Calculated properties

orthorhombic ordered SnSe0.5S0.25Te0.25 (Cmmm, no. 65)
functional: r2SCAN
E_form: -0.36 eV per atom

In3Al2N4As (R3m)
functional: PBEsol
remark: doubtful
density of states within about 0.2 eV of the Fermi energy: 0.054 states/eV per atom